{"formula": "Co3Ir5", "sg": "C2/c", "xc": "r²SCAN", "spontaneous magnetization [T]": 0.83, "spin polarization P at the Fermi energy [%]": -12}
{"formula": "Ba2CoMnAl2F14", "sg": "C2/c", "xc": "r²SCAN+U", "spontaneous magnetization [T]": 0.092}
{"formula": "CrFe4Rh5", "sg": "P4/mmm", "xc": "r²SCAN", "spontaneous magnetization [T]": 1.83, "spin polarization P at the Fermi energy [%]": -37}
{"formula": "RbPuS4", "sg": "P4/nbm", "xc": "r²SCAN", "spontaneous magnetization [T]": 0.39}
{"formula": "SrCrF4", "sg": "I4/mcm", "xc": "r²SCAN+U", "spontaneous magnetization [T]": 0.53}
{"formula": "Ba4Zn2In", "sg": "R-3m", "xc": "r²SCAN", "spontaneous magnetization [T]": 0.025, "spin polarization P at the Fermi energy [%]": 31}
{"formula": "Sc2S", "sg": "Pnma", "xc": "r²SCAN", "spontaneous magnetization [T]": 0.088, "spin polarization P at the Fermi energy [%]": 6}
{"formula": "Sr3MgIrO6", "sg": "R-3c", "xc": "r²SCAN", "spontaneous magnetization [T]": 0.078}